Calculated properties

[r2SCAN ΔSCF on r2SCAN+rVV10 geometries] fluorinated m-HfO2(-111) slab with 18.3 F atoms per nm² of surface, surface Hf atom (bonded to 4 F and 4 O; 2.2 Å below the adsorbate-free surface's top heavy atom) beside intact adsorbed ZnEt2, coverage 0.76 per nm² (remark: its lab check passed, but had no case like this; the surface is metastable, as it has a lower form; a bond of the surface opens; less sure for a transition metal in a compound): Hf 4f7/2 core-level shift excluding final-state screening, relative to the same line of the substrate = 0.67 eV
[rev-vdW-DF2//r2SCAN+rVV10] amorphous SiO2 with 4.1 Si-CH3 per nm², etch step (*O)2Si(CH3)2 + HF(g) + NH3(g) → (*O)SiF(CH3)2 + *OH + NH3(g) (HF breaking the Si-O back bond, with NH3 as the proton's relay), at the Si that starts bonded to O at 1.64, O at 1.65, C at 1.84 and C at 1.85 Å, whose 1.64 Å bond breaks, 1.45 nm² cell (remark: not checked against measurements; may include the release of crowding strain; one patch of a glass that a learned potential made; one site of one small amorphous model): reaction energy from separated reactants to separated products = -0.42 eV, energy of reaction from infinitely separated reactants to surface-bound products prior to desorption = -1.07 eV